DFT results

formula & symmetry & theory & density of electronic states g(E) within roughly 0.4 eV on either side of the Fermi level [states/eV per atom] & excess enthalpy over a mechanical mixture of P3m1 Ga$_2$AsSb and P3m1 Ga$_2$PSb [meV/atom] \\
\hline
Ga6As2PSb3 & P31m & PBE & 0.061 & -1.373 \\